DFT results

orthorhombic lanthanum magnesium gallium telluride LaMgGaTe4 (Ama2, No. 40); r²SCAN+rVV10; calculated lowest direct bandgap: 1.46 eV
orthorhombic La-Nd-Co compound LaNdCo3 (Cmc21, No. 36); r2SCAN meta-GGA; bulk elastic modulus: 69 GPa
triclinic silver gallium tin oxide AgGaSnO2 (P1, No. 1), NM calculation; r²SCAN+rVV10; density ρ: 7.65 g/cm³; cohesive energy: 4.37 eV per atom; DOS at the Fermi level: 0.09 per eV per atom
triclinic NbS6SiSn2 (P1, No. 1); r²SCAN+rVV10; atomic volume: 23.6 A^3/atom
orthorhombic sodium gold hafnium oxide NaAuHfO3 (Pmma, No. 51); r2SCAN meta-GGA; formation energy: -2.13 eV per atom
orthorhombic Ga4O9Sb2 (Pbam, No. 55); r2SCAN meta-GGA; bulk elastic modulus: 108 GPa
orthorhombic lutetium iron germanide LuFe10Ge2 (Immm, No. 71); r2SCAN meta-GGA; G-modulus: 74 GPa; tensile modulus: 189 GPa
hexagonal Pb2PoS (P63/mmc, No. 194); r²SCAN+rVV10; bulk elastic modulus: 49 GPa
cubic Li-Au-In compound LiAuIn2 (Fm-3m, No. 225); r²SCAN+rVV10; formation energy: -0.30 eV per atom
tetragonal Co-Zn compound CoZn (P4/nmm, No. 129); r2SCAN meta-GGA; maximum local magnetic moment: 1.88 μB; saturation magnetisation μ_0M_s: 0.84 T; Fermi-level spin polarization magnitude: 56 %; energy of the lowest non-ferromagnetic order relative to the ferromagnetic state: 19 meV per magnetic atom
MnFeGa2 (R-3m); r2SCAN meta-GGA; formation energy: -0.14 eV per atom
KCu2Cl4F (P21/c); r2SCAN meta-GGA; density ρ: 2.83 g/cm³; energy relative to the most stable decomposition products: 17 meV/atom; cohesive energy: 3.17 eV per atom
CaZnHf2N4 (Cmcm); r2SCAN meta-GGA; magnetic moment: 0.00 μB/atom
rhombohedral manganese cobalt aluminum silicide Mn2Co4AlSi (R-3m, No. 166); r2SCAN meta-GGA; bulk elastic modulus: 219 GPa
orthorhombic lithium niobium iron phosphide LiNbFe2P2 (Pmma, No. 51); GGA-PBEsol (remark: the magnetic order is undecided); magnetic moment: 0.00 μB/atom
TiMn7Ni8Sb8 (F-43m); r2SCAN meta-GGA; maximum local magnetic moment: 3.93 μB; saturation magnetisation μ_0M_s: 0.83 T; Fermi-level spin polarization magnitude: 76 %; energy of the lowest non-ferromagnetic order relative to the ferromagnetic state: 53 meV per magnetic atom
IrMo3Te5 (P-1); r²SCAN+rVV10; formation energy: -0.28 eV per atom
Cu4Si3 (Amm2); r2SCAN meta-GGA; magnetic moment: 0.00 μB/atom
orthorhombic P2S6Ti (Fdd2, No. 43); r2SCAN meta-GGA; magnetic moment: 0.00 μB/atom
TaNb7Mn16Sn8 (Pmm2), (011) surface; r2SCAN meta-GGA; specific surface energy: 1.08 J/m2
triclinic B2F5O2Sb (P1, No. 1); r²SCAN+rVV10; formation energy: -2.64 eV per atom
Mo3PN4 (R3m); r²SCAN+rVV10; atomic volume: 10.4 A^3/atom
Ti4B2N (C2/m); r2SCAN meta-GGA; G-modulus: 162 GPa; tensile modulus: 383 GPa
cubic potassium sodium phosphide KNa2P (Fm-3m, No. 225); HSE06, on LAK's cells; HSE06 bandgap deformation potential dE_g/dlnV: -5.74 eV; pressure derivative of the HSE06 energy gap: 190.5 meV per GPa